formula, symmetry, system, method, remark, result
"aqueous conversion of [Fe(C9H6NO)(H2O)4]²⁺ (octahedral, sextet, ligand bound by 1 phenolic O and 1 ring N) to [Fe(C9H7NO)(OH)(H2O)4]²⁺ (octahedral, sextet, ligand bound by 1 phenolic O, protonated at ring N)", -, "balanced by liquid water; ligand, in any protonation state: 8-hydroxyquinolinate", r2SCAN-D4/SMD//B3LYP-D4 with no outer waters, "not checked against measurements; a ligand is largely a radical, so the oxidation state is only formal", standard ΔG at 25 °C 9.7 kJ mol⁻¹
sixth transition state in the aqueous cleavage of the Si-N bond of Si(NH2)3-N(SiH3)2 (a cluster model of silicon nitride) by water (helped by H3PO4), -, "3 further explicit waters, etchant at 1 mol/L, associative path; at this point: H transfer", B3LYP-D4/C-PCM, -, interatomic distance r(Si-N) for the bond to the departing group 1.915 angstrom; imag. freq. (abs. value) 1046 cm^-1
a-SiO2/SnO2(101) (rutile) stack, -, Si atom (bonded to 4 O at 1.58 to 1.68 Å; 0.7 Å into the amorphous SiO2 from the interface) in a stack, HSE06 ΔSCF, atoms' shifts narrowly missed their lab check; one small model of the interface; the frozen core made Si's shifts 12% too large in test molecules, Si 2p binding energy shift relative to the average inside the amorphous SiO2 -0.44 eV
amorphous indium zinc oxide with an atomic In:Zn ratio of 1:5, -, "O atom (bonded to 2 In and 2 Zn; 3.92 Å from the defect) at interstitial H (charge +1; as a hydroxyl; nearest metals Zn at 2.3 Å, Zn at 2.4 Å, In at 2.5 Å, In at 2.7 Å and Zn at 2.9 Å)", DFT (r2SCAN), such values missed their lab check; a learned potential made the glass, ¹⁷O NMR quadrupolar coupling parameter C_Q -1.76 MHz; EFG asymmetry parameter η 0.69
the reaction Al(CH3CH(CH2)CH3)2(Me-amd)* → Al(CH3CH(CH2)CH3)2* + Me-amd* on Al/Cu-terminated θ-CuAl2(101), -, "Me-amd: N,N'-dimethylacetamidinate", harmonic transition-state theory on rev-vdW-DF2, this method missed its lab check on barriers, "log10 of the forward rate constant in s⁻¹ at 200 °C 10.9; log10 of the forward rate constant in s⁻¹ at 300 °C 11.4; log10 of the forward rate constant in s⁻¹ at 400 °C 11.7; log10 of the reverse rate constant in s⁻¹ at 300 °C, per site at unit coverages 10.6; log10 of the probability of reaction per surface impingement from the gas at 300 °C 0.0"
intermediate of the gas-phase protolysis Pt(acac)2 + (CH3)3CNH2 → Pt((CH3)3CNH)(acac) + Hacac, -, "singlet, whose only reacting bonds are the old H-N and the new Pt-N, off the path; Hacac: acetylacetone (enol), acac: acetylacetonate", r2SCAN-D4//ωB97X-D3(BJ), not checked against measurements, H − H(separated reactants) at 298 K -62.9 kJ mol⁻¹
RhAl, Pm-3m, I trapped at a vacancy of Rh, PBEsol on rescaled r2SCAN geometries, "not checked against measurements; the small cell strains the interstitial, raising its energy", log₁₀ c_v for 50% I trapping at 100 °C (c_v in vacancies per host atom) -86.4; log₁₀ c_v for 50% I trapping at 400 °C (c_v in vacancies per host atom) -47.8; log₁₀ c_v for 50% I trapping at 800 °C (c_v in vacancies per host atom) -29.9
amorphous phase of In-Ga-Zn-O with 2:3:1 cation stoichiometry, -, "Ga atom (bonded to 4 O; 3.87 Å from the defect) at an O vacancy holding two H (charge 0; as two H on metals; the missing O was bonded to 1 In and 2 Ga; nearest metals In at 1.9 Å, Ga at 2.0 Å, Ga at 2.5 Å, Ga at 3.2 Å and Ga at 3.6 Å)", HSE06 on r2SCAN geometries, such values missed their lab check; a learned potential made the glass; includes a lasting rearrangement of the glass, quadrupole interaction constant C_Q of the ⁷¹Ga nucleus 11.5 MHz
amorphous indium zinc oxide with an atomic In:Zn ratio of 1:3, -, "In atom (bonded to 6 O; 3.07 Å from the defect) at interstitial H (charge +1; as a hydroxyl; nearest metals Zn at 2.4 Å, Zn at 2.4 Å, Zn at 2.6 Å, Zn at 2.6 Å and In at 2.6 Å)", DFT (r2SCAN), "not checked against measurements; a learned potential made the glass; without the cell's charged background, about 0.2 eV higher per unit of positive charge; with the core hole its sign may differ", In 1s XPS binding energy shift (initial-state approximation) referenced to the mean of all In sites in the defect-free film 0.19 eV; initial-state In 1s core-level binding energy shift relative to the same atom in the defect-free structure -0.02 eV
"5-atom Mg cluster on bare CoSi2(111), ending in a Si-Co-Si trilayer", -, "putative global minimum, unreacted with the surface", RPBE, "the same calculation in r2SCAN+rVV10 missed its lab check; a larger cell may hold a lower, longer shape", "cluster binding energy per atom vs. separated adatoms on the surface (positive = bound) -0.67 eV; reaction energy for cluster(N) → cluster(N−1) + isolated adatom, all adsorbed -1.50 eV; formation energy per atom relative to the bulk metal -0.32 eV; energy released per atom on forming the adsorbed cluster from free gas-phase atoms (positive if exothermic) 1.65 eV; ΔE of fission into supported clusters of size 3 and 2 -1.98 eV"
the aqueous cleavage of the Si-O bond of Si(OSiH3)3-OH (a cluster model of SiO2) by OH⁻ with N(CH3)4⁺, -, "3 further explicit waters, etchant at 1 mol/L, its parts already together, associative path", PBE0-D3(BJ)/SMD//B3LYP-D4, this method missed its lab check, "relative Gibbs energy of the pre-reactive complex (25 °C, separated reactants as zero) -26.3 kJ mol⁻¹; G_rel of the Si–O bond-forming, H-transfer transition state TS1 (25 °C, zero at separated reactants) 44.6 kJ mol⁻¹; relative Gibbs energy of the intermediate adduct (25 °C, separated reactants taken as zero) -3.4 kJ mol⁻¹; Gibbs free energy ΔG at 25 °C of the second transition state, in which the Si–O bond breaks and H is transferred, referenced to infinitely separated reactants 42.8 kJ mol⁻¹; ΔG of the product complex vs. separated reactants (25 °C) -26.0 kJ mol⁻¹"
amorphous gallium zinc oxide with an atomic Ga:Zn ratio of 1:2, -, "Ga atom (bonded to 4 O; 3.30 Å from the defect) at interstitial H (charge -1; as a hydroxyl; nearest metals Ga at 2.5 Å, Zn at 2.6 Å, Ga at 2.7 Å, Zn at 2.7 Å and Zn at 2.7 Å)", DFT (r2SCAN), "such values missed their lab check; a learned potential made the glass; metals trap two of the electrons, and in HSE06 such forms are almost never as stable as charge +1", quadrupole interaction constant C_Q of the ⁷¹Ga nucleus 16.9 MHz; EFG asymmetry parameter η 0.61